| Formula | Symmetry | Case | Functional | Remark | Mean Fermi velocity v$_F$ [×10⁵ m/s] |
|---|---|---|---|---|---|
| orthorhombic In$_9$Ni$_4$La$_{11}$ | Cmmm | r2SCAN-relaxed structure, c < a < b | r²SCAN with spin–orbit coupling | - | 3.13 |
| cubic Al$_2$PtLi | Fm$\bar{3}$m | r2SCAN-optimized geometry | r²SCAN with spin–orbit coupling | - | 10.7 |
| hexagonal HfLa$_3$Sb$_5$ | P6$_3$/mcm | r2SCAN-optimized geometry | r²SCAN with spin–orbit coupling | without dispersion, so weakly bound layers or chains may lie too far apart | 7.04 |
| hexagonal Sn$_5$Ba | P6/mmm | r2SCAN-optimized geometry | r²SCAN with spin–orbit coupling | - | 11.0 |
| LuRe2 | P63/mmc | r2SCAN structure | LAK | - | 4.88 |
| Zr2TlC | P63/mmc | r2SCAN structure | r²SCAN with spin–orbit coupling | - | 6.31 |
| Chevrel-phase Mo$_3$Te$_4$ | - | r2SCAN-optimized geometry | r²SCAN with spin–orbit coupling | its Fermi surface is small, so slight doping could change this greatly | 1.72 |
| NiP | Pbca | r2SCAN structure, axes a < c < b | HSE06 | - | 4.73 |
| tetragonal RhLi$_4$H$_4$ | I4/m | r2SCAN-optimized geometry | LAK | - | 6.75 |
| A7 P | R-3m | r2SCAN structure | GGA-PBEsol | without dispersion, so weakly bound layers or chains may lie too far apart | 7.07 |
| tetragonal Pd$_2$BaAs$_2$ | I4/mmm | r2SCAN-optimized geometry | LAK | - | 6.67 |
| hexagonal BaGe$_3$ | P6$_3$/mmc | r2SCAN-optimized geometry | r²SCAN | - | 11.6 |
| Heusler CuNi$_2$Sb | - | r2SCAN-optimized geometry | GGA-PBEsol | the lattice has imaginary phonons at 295 K in one or more functionals | 6.46 |
| Os | P63/mmc | r2SCAN structure | HSE06 | - | 9.61 |
| CaPtSn | Pnma | r2SCAN structure, axes b < a < c | r²SCAN | - | 6.35 |
| tetragonal In$_4$K | I4/mmm | r2SCAN-optimized geometry | HSE06 | - | 11.2 |